At the PET-MAD-S 1.6+D3(BJ) (machine-learned potential) level, Ba2La2Cu2Se3S3 in Pm ((001) plane strained biaxially by +3%) shows an energy relative to the unstrained cell of 14.33 meV/atom and a mean in-plane stress, positive in tension of 2.631 GPa.

According to mBJ, paraelectric BaAl2O4 ((0001) plane strained biaxially by -2.4%) (remark: doubtful) has a hole mass (harmonic mean over directions) of 2.411 m_e.

At the DFT-r2SCAN level, InGa5P2Sb4 in P3m1 (cell parameters taken from InGa5P2As4) shows a density of states within about 0.4 eV of the Fermi level of 0.088 states/eV per atom.

At the r2SCAN+rVV10 level, CdSiN2 in P-6m2 shows a computed band gap of 0.00 eV.

At the DFT-PBEsol level, Ru6Al2GaB6 in C2/m (on the lattice of Fe6Al2GaB6) shows a density of states within about 0.4 eV of the Fermi level of 0.495 states/eV per atom.

At the DFT-PBEsol level, Sc4Pd2AgIn in R-3m ((11-20) plane strained biaxially by +0.5%) shows a density of states within about 0.2 eV of the Fermi level of 0.728 states/eV per atom, an energy relative to the unstrained cell of 0.364 meV/atom and a mean in-plane stress, positive in tension of 0.707 GPa.

At the RPA@r2SCAN level, TaGe2 in P6222 shows an energy of formation of -0.24 eV per atom.

According to PBEsol+DMFT, Mn2IrRh2PtAl2 in P-4m2 has a largest lasting moment of a d shell in the paramagnet of 3.907 μB and a largest instantaneous moment of a d shell of 4.018 μB.